Calculations on Cd2Ca2AsPCl2 [Pmm2] with PET-OMat-S+D3(BJ) (machine-learned potential) yield an E_mix (ref. CdCaAsCl and CdCaPCl, both P6̄m2) of -0.134 meV atom⁻¹.